Calculated properties

Q: What does HSE06 hybrid DFT give for gallium(I) tetrachloroaluminate(001) (P21/c) (9.4 Å film)?
A: The theoretical band gap is 5.36 eV.

Task: estimate the HSE06 hybrid DFT result for BaMg2PtAu(100) (I4mm) (8.7 Å film).
Answer: theoretical band gap 0.00 eV

Task: estimate the optPBE-vdW result for the (10-10) surface of Co2Pd (P-62m) (15.5 Å film).
Answer: theoretical band gap 0.00 eV

Task: estimate the DFT (PBEsol) result for In5N4P(11-20) (R3m) (7.2 Å film).
Answer: theoretical band gap 0.44 eV

Task: estimate the HSE06 hybrid DFT result for a (10-11)-oriented film of Ta6Al7 (about 13 Å thick, with Ge for the outermost Al).
Answer: theoretical band gap 0.00 eV

Task: estimate the HSE06 hybrid DFT result for BaNiGa3(100) (I4mm) (8.8 Å film).
Answer: theoretical band gap 0.00 eV

Q: What does DFT (PBEsol) give for TiGa2(001) (I41/amd) (6.0 Å film)?
A: The theoretical band gap is 0.00 eV.

Task: estimate the DFT (PBEsol) result for Ir2Co(100) (C2/m) (14.0 Å film).
Answer: theoretical band gap 0.00 eV